First-principles data

DFT (r2SCAN) gives a (100) surface slab of BaAl2S4 (film thickness ~8 Å, plane indexed on the ordered lattice, O replacing the outermost S atoms) an ionization potential of 5.8 eV. r2SCAN+SOC gives a neutral calcium vacancy (site 2 of 2) in SrCa2YPd [P4/mmm] (30-atom supercell, elemental reference states) (remark: doubtful: it includes the strain energy of another functional's geometry) a formation energy of 1.3 eV. DFT (PBEsol) gives Hg4SeS3 [Cm] an elastic Debye temperature of 157.6 K. DFT (PBEsol) gives Ca6ZnAl(100) surface [I4/mmm] (7.9 Å thin film) a surface energy of 0.6 J/m2. mBEEF gives TiNiAl5 [Cm] a density of states within about 0.4 eV of the Fermi level of 0.563 states/eV per atom. PET-MAD-S 1.6 (machine-learned potential) predicts that Ta2MoWSe8 [Pm] (remark: doubtful: it includes the strain energy of another functional's geometry) has a formation energy of -0.8 eV/atom. PET-MAD-S 1.6 (machine-learned potential) predicts that Cu8LiZn5 [C2/m] has a shear modulus (Hill average) of 52.10 GPa, a Young's modulus (Hill average) of 135.2 GPa, a highest zone-centre vibration of the computed cell of 451.7 cm⁻¹, an energy of mixing from Cu4Zn3 and Cu4Li3 in the Immm structure of -25.73 meV/atom, a Poisson's ratio (Hill average) of 0.297 and a longitudinal speed of sound in a polycrystal of 4.702 km/s. vdW-DF-cx gives Ca2MgNi2(100) surface [Immm] (8.3 Å thin film) a work function of 3.2 eV.